DFT results

Calculations on the etch step (*O)3SiH + HF(g) → (*O)2SiHF + *OH (HF breaking the Si-O back bond) on α-cristobalite SiO2(101) with 4.9 Si-H per nm² (1.63 nm² cell) with r²SCAN+rVV10 (remark: not checked against measurements) yield an adsorption energy before reaction (negative if bound) of -0.35 eV, a reaction energy (from the separated reactants to the product) of 0.02 eV and a reaction energy (from the separated reactants to the product, at the best site found) of -0.42 eV.
With LAK on r²SCAN geometries, we obtain for an O atom (bonded to 1 In, 1 Ga and 1 Zn; 2.50 Å from the defect) at an O vacancy holding two H (charge +2; as one H on metal and a hydroxyl; the missing O was bonded to 1 In, 1 Ga and 1 Zn; nearest metals Zn at 1.9 Å, Ga at 2.0 Å, In at 2.5 Å, Ga at 2.7 Å and Ga at 3.1 Å) in amorphous InGaZnO₄ (a-InGaZnO₄) (remark: such values missed their lab check; a learned potential made the glass) a quadrupole coupling C_Q of ¹⁷O of 4.92 MHz.
With B2GP-PLYP-D3(BJ)//ωB97X-D3(BJ), we obtain for the gas-phase dissociative electron attachment e⁻ + GeH2Me → GeHMe + H⁻ (remark: not checked against measurements) a thermochemical threshold energy at 0 K of 1.83 eV.
Calculations on the (10-14)-oriented CoCl₂ surface (1.49 nm² surface cell) with r²SCAN+rVV10 yield a highest occupied level of the slab (relative to vacuum) of -6.66 eV and a lowest unoccupied level of the slab (relative to vacuum) of -5.10 eV.
With LAK on r²SCAN geometries, we obtain for an O atom (bonded to 1 In and 2 Ga; 2.87 Å from the defect) at an O vacancy holding one H (charge -1; as H on metal; the missing O was bonded to 1 In and 2 Ga; nearest metals In at 1.6 Å, Ga at 1.7 Å, Ga at 2.0 Å, Zn at 3.4 Å and In at 3.8 Å) in amorphous In-Ga-Zn oxide (In:Ga:Zn = 1:2:1) (remark: such values missed their lab check; a learned potential made the glass; metals trap two of the electrons, and in HSE06 such forms are almost never as stable as charge +1) a quadrupole coupling C_Q of ¹⁷O of 5.24 MHz.
Calculations on an individual Co adatom on Cu(111) at +1.5% (tensile) in-plane biaxial strain with RPBE (remark: the same calculation in r2SCAN+rVV10 missed its lab check on metal adatoms) yield an adsorption energy from the free atom (negative if bound) of -2.384 eV.
With rev-vdW-DF2, we obtain for CH3C(C)C(CH2)CH3 adsorbed on Ru(0001) a net Bader charge on the adsorbate of -0.72 e, a work function change on adsorption (one adsorbate per 1.02 nm²) of -0.77 eV and a highest harmonic wavenumber of the adsorbate of 3011 cm-1.
Calculations on single Mn atom on freestanding pristine monolayer 1T-ZrS₂ (at the top of the penetration barrier) with r²SCAN+rVV10 yield a distance from the sheet's mid-plane of 0.00 Å, a Bader charge of Mn of 0.78 e, a Hirshfeld moment of Mn of 3.58 μB, a net spin moment of 3 μB, a shortest Mn-S distance of 2.31 Å and a shortest Mn-Zr distance of 2.60 Å.